When PdAg8 intermetallic (I4/mmm) is calculated with r2SCAN+rVV10 (remark: doubtful: it includes the strain energy of another functional's geometry), the formation enthalpy is -0.03 eV/atom.
When the calcium gold copper germanide CaAuCuGe2 (I-4m2) is calculated with mBEEF (remark: doubtful: it includes the strain energy of another functional's geometry), the formation enthalpy is -0.50 eV/atom.
When the hafnium zirconium titanium nitride HfZrTi3N5 (I4mm) is calculated with optB88-vdW, the formation enthalpy is -1.93 eV/atom.
When the silver aluminum gallium telluride Ag4AlGa3Te8 (P1) is calculated with r2SCAN, the formation enthalpy is -0.31 eV/atom.